transition-state theory on RPBE with r²SCAN+rVV10's prefactor predicts that an isolated S adatom on Mg(0001) (remark: the same calculation in r2SCAN+rVV10 missed its lab check on barriers) has a single-path hopping rate in the most favourable direction at 25 °C of 1.1e+08 s⁻¹, a single-path hopping rate in the most favourable direction at 100 °C of 9.8e+08 s⁻¹, a single-path hopping rate in the most favourable direction at 250 °C of 1.2e+10 s⁻¹ and a single-path hopping rate in the most favourable direction at 400 °C of 4.6e+10 s⁻¹.

rev-vdW-DF2 gives the reaction CHOH* → CH* + OH* on Ir(111) precovered with 5.8 CH3C per nm² (1.03 nm² cell) (remark: this method missed its lab check on clean surfaces' barriers) a barrier height from the adsorbed reactant to the transition state of 0.64 eV, a reverse barrier referenced to the products adsorbed separately of 0.84 eV and a transition-state energy relative to that on the clean surface, both referenced to the gas phase of 0.33 eV.